DFT results

[r2SCAN+rVV10] α-cristobalite SiO2 (101) with silanol number αOH = 4.9 nm⁻² (single silanols), C atom (in C6H16MoN3; bonded to 3 H and C; one of 3 alike) of the adsorbed product of the step O-Mo(NtBu)2(NMe2)* → O-Mo(NtBu)(NMe2)(NH)* + Me2C=CH2 (earlier: Mo(NtBu)2(NMe2)2 binds at O-H and loses NMe2 as HNMe2), coverage = 0.61/nm2 (remark: the product may have lower forms): bond length C-H = 1.09 Å, bond length C-C = 1.53 Å, height above the adsorbate-free surface's top heavy atom = 3.1 Å